Simulation summary

An isolated sheet of ordered In0.5Ga0.5Se in Cm (layer count 1) was studied in PBE+D3(BJ), where its mean nearest-neighbor separation equals 2.537 Å, its geometric thickness (center to center of the outermost atoms) equals 5.314 Å, its lattice parameter a equals 3.894 Å and its b equals 20.25 Å. Within r2SCAN, an ordered Ga0.6Al0.4As0.2Sb0.8(100) slab in Imm2 (6.4-Å-thick slab) is found to have a mean nearest-neighbor separation of 2.596 Å, a film thickness measured between the outermost atomic centers of 4.883 Å and a minimum nearest-neighbour distance of 2.447 Å. Within r2SCAN+D3(BJ), an isolated sheet of Pt2SnS6 in C2/m (2 monolayers) is found to have a mean nearest-neighbor separation of 2.404 Å, a geometric thickness (center to center of the outermost atoms) of 8.528 Å and an average interlayer distance d of 5.677 Å. Within PBE, the (11-20) surface of stumpflite (PtSb) (6.3-Å-thick slab) is found to have a mean nearest-neighbor separation of 2.688 Å, a film thickness measured between the outermost atomic centers of 4.262 Å and a minimum nearest-neighbour distance of 2.646 Å.